DFT results

InSb (110) [F$\bar{4}$3m]/BiInO$_{3}$ (100) [Pna2$_{1}$] heterojunction by r2SCAN+rVV10 with HSE06 band edges → valence-band edge of InSb above that of BiInO$_{3}$ 2.19 eV
Y$_{2}$C$_{3}$ (100) [I$\bar{4}$3d] on top of K$_{2}$HgO$_{2}$ (001) [I4/mmm] by r2SCAN+rVV10 (remark: this method failed a lab check: work of separation) → interface separation energy 1.80 J/m^2